non-crystalline 57.5In$_{2}$O$_{3}$-42.5ZnO (mol%)
functional: r2SCAN+rVV10
remark: a learned potential made the glass
⟨Z*⟩ of In: 3.22 e
⟨Z*⟩ of O: -2.14 e
⟨Z*⟩ of Zn: 2.14 e

non-crystalline 34SiO$_{2}$-7TiO$_{2}$-59TeO$_{2}$ (mol%)
functional: r2SCAN+rVV10
remark: a learned potential made the glass
⟨Z*⟩ of O: -2.03 e
⟨Z*⟩ of Si: 3.74 e
⟨Z*⟩ of Te: 4.19 e
⟨Z*⟩ of Ti: 4.67 e

non-crystalline Sn$_{8}$Se$_{92}$
functional: r2SCAN+rVV10
remark: a learned potential made the glass
⟨Z*⟩ of Se: -0.24 e
⟨Z*⟩ of Sn: 2.81 e

non-crystalline 97.4SiO$_{2}$-2.6Li$_{2}$O (mol%)
functional: r2SCAN+rVV10
remark: a learned potential made the glass
⟨Z*⟩ of Li: 1.05 e
⟨Z*⟩ of O: -1.60 e
⟨Z*⟩ of Si: 3.20 e

amorphous Hf79La21 oxynitride with 7% N
functional: r2SCAN+rVV10
remark: a learned potential made the glass
⟨Z*⟩ of Hf: 4.89 e
⟨Z*⟩ of La: 4.27 e
⟨Z*⟩ of N: -3.10 e
⟨Z*⟩ of O: -2.56 e

non-crystalline Ge$_{20}$Sb$_{7}$S$_{50}$Te$_{23}$
functional: r2SCAN+rVV10
remark: a learned potential made the glass
⟨Z*⟩ of Ge: 2.73 e
⟨Z*⟩ of S: -1.52 e
⟨Z*⟩ of Sb: 2.64 e
⟨Z*⟩ of Te: 0.13 e

non-crystalline Ge$_{15}$Se$_{75}$Te$_{10}$
functional: r2SCAN+rVV10
remark: a learned potential made the glass
⟨Z*⟩ of Ge: 2.43 e
⟨Z*⟩ of Se: -0.58 e
⟨Z*⟩ of Te: 0.70 e

non-crystalline 74.2HfO$_{2}$-25.8Al$_{2}$O$_{3}$ (mol%)
functional: r2SCAN+rVV10
remark: a learned potential made the glass
⟨Z*⟩ of Al: 3.00 e
⟨Z*⟩ of Hf: 4.86 e
⟨Z*⟩ of O: -2.28 e

amorphous Ti49Ta23Ge20Nb8 oxide
functional: r2SCAN+rVV10
remark: a learned potential made the glass
⟨Z*⟩ of Ge: 4.09 e
⟨Z*⟩ of Nb: 6.07 e
⟨Z*⟩ of O: -2.43 e
⟨Z*⟩ of Ta: 6.37 e
⟨Z*⟩ of Ti: 5.09 e

non-crystalline 75.8SiO$_{2}$-24.2Y$_{2}$O$_{3}$ (mol%)
functional: r2SCAN+rVV10
remark: a learned potential made the glass
⟨Z*⟩ of O: -1.89 e
⟨Z*⟩ of Si: 3.26 e
⟨Z*⟩ of Y: 3.63 e

non-crystalline Si$_{0.89}$Al$_{0.11}$O$_{0.993}$N$_{0.635}$
functional: r2SCAN+rVV10
remark: a learned potential made the glass
⟨Z*⟩ of Al: 2.76 e
⟨Z*⟩ of N: -2.16 e
⟨Z*⟩ of O: -1.82 e
⟨Z*⟩ of Si: 3.23 e

non-crystalline Si$_{0.67}$Zr$_{0.17}$Al$_{0.09}$Mg$_{0.07}$O$_{1.191}$N$_{0.463}$
functional: r2SCAN+rVV10
remark: a learned potential made the glass
⟨Z*⟩ of Al: 2.84 e
⟨Z*⟩ of Mg: 2.10 e
⟨Z*⟩ of N: -2.28 e
⟨Z*⟩ of O: -1.98 e
⟨Z*⟩ of Si: 3.32 e
⟨Z*⟩ of Zr: 4.55 e

amorphous Ta31Ge30Si24Nb15 oxide
functional: r2SCAN+rVV10
remark: a learned potential made the glass; the cells have voids
⟨Z*⟩ of Ge: 3.63 e
⟨Z*⟩ of Nb: 5.45 e
⟨Z*⟩ of O: -2.05 e
⟨Z*⟩ of Si: 3.76 e
⟨Z*⟩ of Ta: 5.67 e

non-crystalline 90ZrO$_{2}$-5GeO$_{2}$-5TeO$_{2}$ (mol%)
functional: r2SCAN+rVV10
remark: a learned potential made the glass
⟨Z*⟩ of Ge: 3.85 e
⟨Z*⟩ of O: -2.54 e
⟨Z*⟩ of Te: 4.55 e
⟨Z*⟩ of Zr: 5.18 e

non-crystalline 66.7Ta$_{2}$O$_{5}$-33.3GeO$_{2}$ (mol%)
functional: r2SCAN+rVV10
remark: a learned potential made the glass
⟨Z*⟩ of Ge: 3.89 e
⟨Z*⟩ of O: -2.37 e
⟨Z*⟩ of Ta: 6.13 e

non-crystalline 65.8SnO$_{2}$-26.8Ga$_{2}$O$_{3}$-7.4In$_{2}$O$_{3}$ (mol%)
functional: r2SCAN+rVV10
remark: a learned potential made the glass
⟨Z*⟩ of Ga: 3.06 e
⟨Z*⟩ of In: 3.35 e
⟨Z*⟩ of O: -2.06 e
⟨Z*⟩ of Sn: 4.05 e

amorphous In70Sn18W12 oxide
functional: r2SCAN+rVV10
remark: a learned potential made the glass
⟨Z*⟩ of In: 3.39 e
⟨Z*⟩ of O: -2.16 e
⟨Z*⟩ of Sn: 4.12 e
⟨Z*⟩ of W: 5.94 e

non-crystalline 46.8ZnO-36.3SnO$_{2}$-11.1Al$_{2}$O$_{3}$-5.8Ga$_{2}$O$_{3}$ (mol%)
functional: r2SCAN+rVV10
remark: a learned potential made the glass
⟨Z*⟩ of Al: 2.85 e
⟨Z*⟩ of Ga: 2.97 e
⟨Z*⟩ of O: -2.00 e
⟨Z*⟩ of Sn: 3.94 e
⟨Z*⟩ of Zn: 2.14 e

non-crystalline 67.5TiO$_{2}$-25Nb$_{2}$O$_{5}$-7.5HfO$_{2}$ (mol%)
functional: r2SCAN+rVV10
remark: a learned potential made the glass
⟨Z*⟩ of Hf: 5.70 e
⟨Z*⟩ of Nb: 6.39 e
⟨Z*⟩ of O: -2.62 e
⟨Z*⟩ of Ti: 5.33 e

amorphous Ge32As28Se40
functional: r2SCAN+rVV10
remark: a learned potential made the glass
⟨Z*⟩ of As: -0.05 e
⟨Z*⟩ of Ge: 2.10 e
⟨Z*⟩ of Se: -1.66 e

non-crystalline 10PbO-90TeO$_{2}$ (mol%)
functional: r2SCAN+rVV10
remark: a learned potential made the glass
⟨Z*⟩ of O: -2.23 e
⟨Z*⟩ of Pb: 3.25 e
⟨Z*⟩ of Te: 4.32 e

non-crystalline 42.9Al$_{2}$O$_{3}$-57.1TiO$_{2}$ (mol%)
functional: r2SCAN+rVV10
remark: a learned potential made the glass
⟨Z*⟩ of Al: 3.06 e
⟨Z*⟩ of O: -2.16 e
⟨Z*⟩ of Ti: 4.54 e

non-crystalline 25.8Al$_{2}$O$_{3}$-44SiO$_{2}$-30.2BaO (mol%)
functional: r2SCAN+rVV10
remark: a learned potential made the glass
⟨Z*⟩ of Al: 2.61 e
⟨Z*⟩ of Ba: 2.62 e
⟨Z*⟩ of O: -1.78 e
⟨Z*⟩ of Si: 3.04 e

amorphous Al54Ba25Si16B5 oxide
functional: r2SCAN+rVV10
remark: a learned potential made the glass
⟨Z*⟩ of Al: 2.57 e
⟨Z*⟩ of B: 2.10 e
⟨Z*⟩ of Ba: 2.61 e
⟨Z*⟩ of O: -1.81 e
⟨Z*⟩ of Si: 3.04 e

non-crystalline 40SiO$_{2}$-28GeO$_{2}$-24WO$_{3}$-8TiO$_{2}$ (mol%)
functional: r2SCAN+rVV10
remark: a learned potential made the glass
⟨Z*⟩ of Ge: 3.50 e
⟨Z*⟩ of O: -1.75 e
⟨Z*⟩ of Si: 3.50 e
⟨Z*⟩ of Ti: 4.15 e
⟨Z*⟩ of W: 4.87 e

amorphous Ta74Ti26 oxide
functional: r2SCAN+rVV10
remark: a learned potential made the glass
⟨Z*⟩ of O: -2.57 e
⟨Z*⟩ of Ta: 6.35 e
⟨Z*⟩ of Ti: 5.25 e

non-crystalline 67.5TiO$_{2}$-21.2Nb$_{2}$O$_{5}$-11.3Ta$_{2}$O$_{5}$ (mol%)
functional: r2SCAN+rVV10
remark: a learned potential made the glass
⟨Z*⟩ of Nb: 6.39 e
⟨Z*⟩ of O: -2.63 e
⟨Z*⟩ of Ta: 6.60 e
⟨Z*⟩ of Ti: 5.36 e

amorphous Si66Ca34 oxynitride with 59% N
functional: r2SCAN+rVV10
remark: a learned potential made the glass
⟨Z*⟩ of Ca: 2.41 e
⟨Z*⟩ of N: -2.34 e
⟨Z*⟩ of O: -2.01 e
⟨Z*⟩ of Si: 3.05 e

non-crystalline 57.1TiO$_{2}$-28.6HfO$_{2}$-14.3La$_{2}$O$_{3}$ (mol%)
functional: r2SCAN+rVV10
remark: a learned potential made the glass
⟨Z*⟩ of Hf: 5.15 e
⟨Z*⟩ of La: 4.40 e
⟨Z*⟩ of O: -2.54 e
⟨Z*⟩ of Ti: 4.72 e

non-crystalline Si$_{63}$C$_{23}$H$_{14}$ (ρ = 2.222 g/cm³)
functional: r2SCAN+rVV10
remark: a learned potential made the glass
⟨Z*⟩ of C: -2.94 e
⟨Z*⟩ of H: -0.63 e
⟨Z*⟩ of Si: 1.20 e

amorphous Ge30S49Te21
functional: r2SCAN+rVV10
remark: a learned potential made the glass
⟨Z*⟩ of Ge: 2.48 e
⟨Z*⟩ of S: -1.49 e
⟨Z*⟩ of Te: -0.12 e

non-crystalline 69.5SiO$_{2}$-19.8Al$_{2}$O$_{3}$-10.8SrO (mol%)
functional: r2SCAN+rVV10
remark: a learned potential made the glass
⟨Z*⟩ of Al: 2.69 e
⟨Z*⟩ of O: -1.68 e
⟨Z*⟩ of Si: 3.14 e
⟨Z*⟩ of Sr: 2.46 e